At the HSE12s level, tetragonal AgInS4Zn2 [#121] shows a calculated minimum direct band gap of 2.338 eV.
According to BEEF-vdW, Ba2TiPdO6 [Fm-3m] (remark: doubtful) has an average electron effective mass of 0.35 m_0.